Simulation summary

compound; space group; case; functional; remark; adsorption energy per H atom (against ½ H2, negative if bound, without zero-point energy) [eV]
CoSi (cobalt silicide); P2₁3; suspended (111)-oriented film, 0.76 nm in thickness,, top surface Co-terminated (cut 0.71 Å above the next Si layer), bottom surface different, 12 atomic layers, ordered H coverage of 3 nm⁻² on the top surface only; PBEsol on rescaled r²SCAN geometries; not checked against measurements; -0.85